AM05 run on Sn₆C₅Ge in P3m1 (remark: doubtful) finished: DOS within ~0.4 eV of E_F = 0.190 states/eV per atom
r2SCAN run on TaNb₄CrN₆ in P3m1 finished: DOS within ~0.4 eV of E_F = 0.287 states/eV per atom
PBE run on ordered Mo₀.₇₅W₀.₂₅O₂ in P2/m finished: DOS within ~0.4 eV of E_F = 0.352 states/eV per atom
LDA run on ordered Nb₀.₅Ta₁.₅Pt in Pmc2₁ finished: DOS within ~0.4 eV of E_F = 0.720 states/eV per atom
vdW-DF-C09 run on GaScBAs₃ in P6₃mc, with the lattice vectors of GaAlBAs₃ finished: DOS within ~0.4 eV of E_F = 0.477 states/eV per atom
AM05 run on Hf₃Ni₂Si₃ in Cmcm, biaxially strained by +2% in the (001) plane finished: DOS within ~0.4 eV of E_F = 0.485 states/eV per atom
PBE run on Tl₂Pb₂CuO₆ in I4/mmm, P = 2.5 GPa finished: DOS within ~0.4 eV of E_F = 0.104 states/eV per atom
r2SCAN run on ordered Zr₀.₂₅Ti₀.₇₅Si in Cc finished: DOS within ~0.4 eV of E_F = 0.362 states/eV per atom
PBE run on RbFe₂S₃ in Cmcm, +0.8% uniaxial deformation along [100] finished: DOS within ~0.4 eV of E_F = 0.628 states/eV per atom, spin polarisation near the Fermi level = -10.01 %, largest single-site spin moment (m_max) = 0.364 Bohr magnetons, energy relative to the unstrained structure = 0.058 meV/atom, σ (uniaxial, tension positive) = 0.170 GPa
PBE+D3(BJ) run on Sn₄S₄Se₃Te in P3m1, +2% uniaxial deformation along [11-20] finished: DOS within ~0.4 eV of E_F = 0.160 states/eV per atom, energy relative to the unstrained structure = 2.425 meV/atom, σ (uniaxial, tension positive) = 1.592 GPa
PBEsol run on HfZr₂TiN₄ in Cccm finished: DOS within ~0.4 eV of E_F = 0.350 states/eV per atom, total energy with respect to the I4/mmm-ordered phase = -8.631 meV/atom
r2SCAN run on TaMo₂N₃ in P-6m2 finished: DOS within ~0.4 eV of E_F = 0.395 states/eV per atom
r2SCAN+rVV10 run on GaB5N3As3 in P3m1, at 4.5 GPa finished: DOS within ~0.4 eV of E_F = 0.105 states/eV per atom
PBE+D3(BJ) run on Pt4SSe4Te3 in P3m1, +0.75% biaxial strain in the (0001) plane (remark: doubtful: the average over energy may be far from the value at the Fermi level itself, and can even change the other way) finished: DOS within ~0.4 eV of E_F = 0.322 states/eV per atom
LDA+U run on MoNbTi₂O₈ in C2/m finished: DOS within ~0.4 eV of E_F = 0.222 states/eV per atom, spin polarisation near the Fermi level = 21.83 %, largest single-site spin moment (m_max) = 1.930 Bohr magnetons
r2SCAN run on ordered Ta₀.₅Nb₀.₅Al₃ in C2/m, +0.8% uniaxial deformation along [001] finished: DOS within ~0.4 eV of E_F = 0.140 states/eV per atom, energy relative to the unstrained structure = 0.829 meV/atom, σ (uniaxial, tension positive) = 2.157 GPa